First-principles data

## amorphous InGaZnO<sub>4</sub> quenched at 3 K/ps, O atom (bonded to 2 In, 1 Ga and 1 Zn; 2.70 Å from the defect) at an O vacancy holding one H (charge -1; as H on metal; the missing O was bonded to 2 Ga and 1 Zn; nearest metals Zn at 1.4 Å, Ga at 1.4 Å, Ga at 2.0 Å, Zn at 3.4 Å and Zn at 3.7 Å)
LAK on r²SCAN geometries results
remark: such values missed their lab check; a learned potential made the glass; it may ionize in a larger cell; metals trap two of the electrons, and in HSE06 such forms are almost never as stable as charge +1
electric quadrupole coupling constant C_Q of the O-17 nucleus: 2.39 MHz